Simulation summary

monoclinic CF20In5N2O4Ta5 in Pm, nonmagnetic calculation / HSE06 / calculated least direct gap 4.26 eV / density 4.35 g/cm³
orthorhombic antimony(III) oxyfluoride in P2_12_12_1 / HSE06 / calculated band gap 4.83 eV
orthorhombic HfS12Tb7 in Pnnm / r²SCAN+rVV10, from the Fermi surface / mean plasma frequency 1.54 eV
ScNbO4 in I41/a, (130) surface / r²SCAN / surface energy 1.24 J/m²
tetragonal Be2GeS4 in I-4 / time-dependent r²SCAN / main peak of electron energy loss by TDDFT 20.7 eV
orthorhombic BiMg3Sb5 in I2_12_12_1, temperature: 900, bands: hse06, carriers: electrons, doping: 19 / AMSET without the carriers' screening of phonons (r²SCAN's bands fitted to HSE06's, with spin-orbit coupling) / mobility of electrons at 900 K by AMSET 58 cm²/(V s) / mobility of electrons at 900 K by AMSET along the second-best axis 69 cm²/(V s) / share of polar phonons in the pure crystal's scattering of electrons at 900 K 80 % / rate at which polar phonons scatter electrons in the pure crystal at 900 K 70.4 per ps / mobility with 10¹⁹ electrons per cm³ at 900 K by AMSET 51 cm²/(V s) / conductivity with 10¹⁹ electrons per cm³ at 900 K by AMSET 81 S/cm
W2OsN in P-6m2, (0001) surface / r²SCAN / work function 5.76 eV
rhombohedral B2N2ScZr2 in R-3m / r²SCAN / density 5.92 g/cm³ / energy above competing phases 28 meV/atom / cohesive energy 6.97 eV/atom / states at Fermi level 0.14 per eV per atom
monoclinic Be2GeO4(001) surface in P2_1/c / r²SCAN / surface energy 0.83 J/m²
tetragonal Cu3Pd2 in P4/m / r²SCAN / density 10.41 g/cm³ / energy above competing phases 1 meV/atom / cohesive energy 4.09 eV/atom / states at Fermi level 0.24 per eV per atom
triclinic AgCu3P8 in P1 / r²SCAN / shear modulus 37 GPa / Young's modulus 94 GPa
tetragonal AlCdInSb4Si in I-4, temperature: 300 / Boltzmann equation in PET-MAD, on a structure that the potential relaxed and DFT didn't / mean lattice thermal conductivity at 300 K by the Boltzmann equation in a learned potential 9.49 W/(m K) / lattice thermal conductivity in its best direction at 300 K by the Boltzmann equation in a learned potential 10.06 W/(m K) / lattice thermal conductivity in its worst direction at 300 K by the Boltzmann equation in a learned potential 8.35 W/(m K) / ratio of the best direction's lattice thermal conductivity to the worst's at 300 K by the Boltzmann equation in a learned potential 1.20 / mean lattice thermal conductivity with one isotope of each element at 300 K by the Boltzmann equation in a learned potential 9.60 W/(m K) / mean width of the phonons, as a share of their frequency, at 300 K by the Boltzmann equation in a learned potential 0.68 %
tetragonal Pt4S5Zn in I-4m2 / HSE06 / calculated band gap 2.05 eV
monoclinic AsNbO10WZr in P2, carriers: holes / HSE06 with spin-orbit coupling where it matters, averaged at 300 K, over all directions / mean hole mass in HSE06 0.61 mₑ
trirutile-type magnesium bismuthate, temperature: 300, grain: 50 / Boltzmann equation in PET-MAD, on a structure that the potential relaxed and DFT didn't / mean lattice thermal conductivity at 300 K by the Boltzmann equation in a learned potential 13.19 W/(m K) / lattice thermal conductivity in its best direction at 300 K by the Boltzmann equation in a learned potential 13.66 W/(m K) / lattice thermal conductivity in its worst direction at 300 K by the Boltzmann equation in a learned potential 12.24 W/(m K) / ratio of the best direction's lattice thermal conductivity to the worst's at 300 K by the Boltzmann equation in a learned potential 1.12 / mean lattice thermal conductivity with one isotope of each element at 300 K by the Boltzmann equation in a learned potential 13.23 W/(m K) / mean width of the phonons, as a share of their frequency, at 300 K by the Boltzmann equation in a learned potential 1.25 %
tetragonal CaHgO6Ti2 in P4_2/nmc / r²SCAN / density 6.38 g/cm³ / energy above competing phases 33 meV/atom / cohesive energy 5.67 eV/atom
cubic Fe2Ni3Pt3 in Im-3m / r²SCAN / volume 12.9 Å³ per atom
cubic HfMgNi4 in F-43m / r²SCAN / ratio of the second-greatest to the greatest of the three principal plasma energies 1 / share of sunlight that a flat surface absorbs 37 % / transmittance of daylight through a film 10 nm thick 28 % / plasmonic quality −ε1/ε2 at 633 nm 0.37 / reflectance at 633 nm 59 % / contrast of the reflectance between polarisations at 633 nm 0 points
cubic MgZr3 in Pm-3m / r²SCAN / magnetic moment 0.00 μB per atom
hexagonal BaO6RbTaTi in P6_3/mmc / a symmetry test for piezoelectricity / largest harvesting figure e31,f²/ε 0.0 GPa / hydrostatic piezoelectric coefficient 0.0 pC/N / largest piezoelectric shear coefficient 0.0 pC/N / largest coupling of a shear thickness vibration 0.0 %
monoclinic Mg2N8Si5 in Cc / HSE06 / lattice thermal conductivity along a at 300 K by the Boltzmann equation in HSE06 11.49 W/(m K) / lattice thermal conductivity along b at 300 K by the Boltzmann equation in HSE06 7.87 W/(m K) / lattice thermal conductivity along c at 300 K by the Boltzmann equation in HSE06 13.55 W/(m K) / free path beyond which half of the heat is carried at 300 K by the Boltzmann equation in HSE06 190.5 nm / mean lattice thermal conductivity with one isotope of each element at 300 K by the Boltzmann equation in HSE06 10.77 W/(m K) / share of the heat-carrying phonons' scattering that is by four-phonon collisions at 300 K by the Boltzmann equation in HSE06 7.9 %
Bi4Po2S in R-3m / optB86b-vdW / magnetic moment 0.00 μB per atom
hexagonal MoReSi2 in P-6m2, gap: HSE06, wavelength: 193, period: 100, width: 30, height: 150 / Meep, on r²SCAN / wire-grid extinction ratio at 193 nm 28.2 dB / wire-grid transmittance at 193 nm 32 %
monoclinic diphosphorus trisulfide in C2 / r²SCAN+rVV10 / volume 23.1 Å³ per atom
rock-salt lead telluride in Fm-3m / phonons at Γ and the response to a field (r²SCAN+rVV10) / static permittivity, as AMSET was given it 275.4 / polar phonon's effective energy 15 meV
tetragonal Ag4Al4Ba(001) surface in I422 / r²SCAN / work function 3.65 eV
orthorhombic InNOZn in Pca2_1 / r²SCAN+rVV10 / formation energy -0.88 eV per atom
Ca2AgO3 in P-1 / HSE06 / calculated least direct gap 1.91 eV / calculated band gap with spin-orbit coupling 1.83 eV / density 4.73 g/cm³ / energy above competing phases 46 meV/atom
Zn3Sn2P4Te in F222 / r²SCAN+rVV10 / density 4.87 g/cm³ / energy above competing phases 11 meV/atom / cohesive energy 3.18 eV/atom
rock-salt barium oxide in Fm-3m / HSE06 / calculated least direct gap 3.30 eV / density 6.02 g/cm³ / energy above competing phases -498 meV/atom; vs observed: smallest direct gap = 3.98 eV (NaCl type, single crystal, 2 K, direct gap at X point), density = 6.09 g/cm³ (halite, calculated from molar volume)
hexagonal NTi3(10-10) surface in P6_322 / r²SCAN / surface energy 2.39 J/m²
LiBTe2 in I-42d / HSE06 / calculated least direct gap 1.88 eV / calculated band gap with spin-orbit coupling 1.72 eV / density 4.90 g/cm³ / energy above competing phases 164 meV/atom